Computed values

## monoclinic Nb3Ta2HfN6 [Cm]
SevenNet-0 (machine-learned potential) results
formation energy: -1.16 eV per atom

## orthorhombic Pd2CoIrAs2 [Pmn2_1]
revPBE results
remark: doubtful: it includes the strain energy of another functional's geometry
formation energy: -0.22 eV per atom

## monoclinic HfSSe [C2/m]
DFT (LDA) results
remark: doubtful: it includes the strain energy of another functional's geometry
formation energy: -1.58 eV per atom

## cubic ordered Sr0.5Ca0.5TiO3 [Fm-3m]
DFT (LDA) results
remark: doubtful: it includes the strain energy of another functional's geometry
formation energy: -3.53 eV per atom

## monoclinic TaAsP [C2/m]
DFT-PBEsol results
formation energy: -0.64 eV per atom

## monoclinic ordered Hf0.5Ti0.5SSe [Cm], two-dimensional crystal, 1-layer-thick film
DFT (LDA) results
remark: doubtful: it includes the strain energy of another functional's geometry
formation energy: -1.40 eV per atom

## monoclinic PtSnS4 [C2/m], two-dimensional crystal, 1-layer-thick film
r2SCAN+D3(BJ) results
formation energy: -0.48 eV per atom

## β-YDS [C2/m]
DFT (LDA) results
remark: doubtful: it includes the strain energy of another functional's geometry
formation energy: -3.61 eV per atom

## monoclinic ordered Ga0.5In1.5O3 [Cm]
PBE+D3(BJ) results
remark: doubtful: it includes the strain energy of another functional's geometry
formation energy: -1.62 eV per atom

## Ta3NbN4 [Pm]
DFT-PBEsol results
remark: doubtful: it includes the strain energy of another functional's geometry
formation energy: -0.95 eV per atom

## monoclinic ordered GaTe0.25Se0.75 [P2/m]
PBE+rVV10L results
remark: doubtful: it includes the strain energy of another functional's geometry
formation energy: -0.48 eV per atom

## orthorhombic Sb2Se3 (antimony(III) selenide) [Pnma], two-dimensional crystal, 1-layer-thick film
PET-OMAD-S+D3(BJ) (machine-learned potential) results
formation energy: -0.05 eV per atom

## Ta2Si [I4/mcm]
DFT-PBE results
remark: doubtful: it includes the strain energy of another functional's geometry
formation energy: -0.55 eV per atom
measured: formation enthalpy -30.7 kcal/mol (298 K)

## rhombohedral AlSc2Y2N5 [R3m]
DFT-PBE results
remark: doubtful: it includes the strain energy of another functional's geometry
formation energy: -1.56 eV per atom

## cubic PbSnTa6 [Pm-3]
WC results
remark: doubtful: it includes the strain energy of another functional's geometry
formation energy: 0.09 eV per atom

## orthorhombic TiZrHfN3 [Imm2]
DFT-PBE results
remark: doubtful: it includes the strain energy of another functional's geometry
formation energy: -1.82 eV per atom